{"formula": "bare α-quartz SiO2(0001), dangling bonds closed as Si–O–Si bridges", "case": "etch step (*O)2SiF2 + HF(g) + HF(g) → (*O)SiF3 + *OH + HF(g) (HF breaking the Si-O back bond, with a second HF as the proton's relay; once the site has reacted with 2 HF), lateral cell size: 1.44 nm²", "xc": "rev-vdW-DF2//r²SCAN+rVV10", "remark": "not checked against measurements", "total adsorption energy of the two co-adsorbed reactants (negative for exothermic adsorption) [eV]": -0.73, "overall reaction energy (isolated reactants to isolated products) [eV]": -0.32, "ΔE_rxn (separated reactants → separated products, best site found) [eV]": -0.55, "reaction energy before product desorption (relative to isolated reactants) [eV]": -0.64}